Q: What does r2SCAN and r2SCAN+rVV10 give for SrTeSe2 (Pmn21)?
A: The static k value is 18.0.

Task: estimate the r2SCAN result for tribarium tungstate (P-1).
Answer: static k value 22.6

Q: What does r2SCAN give for HoMoO4F (P21/c)?
A: The static k value is 9.9.

Task: estimate the r2SCAN and r2SCAN+rVV10 result for Ba3InAs3 (Pnma).
Answer: static k value 17.8

Task: estimate the r2SCAN result for stannite CZGeS (I-42m).
Answer: static k value 10.5

Q: What does r2SCAN and HSE06 give for Tm2Cu(SO4)2(TeO3)2 (P-1)?
A: The static k value is 9.5.

Q: What does r2SCAN and r2SCAN+rVV10 give for Cs2HgSe2 (Pbam)?
A: The static k value is 6.6.

Q: What does r2SCAN+U and HSE06 give for CaNi2O4 (P2/c)?
A: The static k value is 9.9.

Q: What does r2SCAN and r2SCAN+rVV10 give for SrCa4Te5 (I4/mmm)?
A: The static k value is 11.3.

Q: What does r2SCAN give for C3S (P63mc)?
A: The static k value is 10.0.

Task: estimate the r2SCAN result for Zr2RuPdBi2 (I-42d).
Answer: static k value 27.4

Task: estimate the r2SCAN result for RbZr2(AsO4)3 (R-3c).
Answer: static k value 10.6

Task: estimate the r2SCAN result for Tm(SeO3)F (P21/c).
Answer: static k value 10.5

Q: What does r2SCAN and r2SCAN+rVV10 give for magnesium telluride (R3m)?
A: The static k value is 7.2.
Experimentally, MgTe (β, wurtzite, P63mc) has a static permittivity of 6.1.

Task: estimate the r2SCAN and r2SCAN+rVV10 result for Lu(OH)2Cl (Pnma).
Answer: static k value 9.2

Task: estimate the r2SCAN and r2SCAN+rVV10 result for CdInAsS (R3m).
Answer: static k value 12.1

Q: What does r2SCAN and r2SCAN+rVV10 give for Ag2GeSe2S (Cmc21)?
A: The static k value is 11.8.

Task: estimate the r2SCAN result for BiRhTe (P213).
Answer: static k value 41.4

Task: estimate the r2SCAN+rVV10 and PBEsol+U result for Mg5MnSb4 (P3m1).
Answer: static k value 27.1

Q: What does r2SCAN and HSE06 give for BaCaCuO3 (C2/m)?
A: The static k value is 14.1.

Q: What does PBEsol+U give for hexagonal NiSe (P63/mmc)?
A: The static k value is 22.9.

Task: estimate the r2SCAN result for stillwellite-type strontium borophosphate.
Answer: static k value 8.1

Q: What does r2SCAN give for half-Heusler TaIrGe?
A: The static k value is 24.0.

Q: What does r2SCAN give for tellurium(IV) oxide (P-1)?
A: The static k value is 19.0.
In experiments on TeO2 (P41212), the static permittivity is 23.4 (single crystal, 298 K).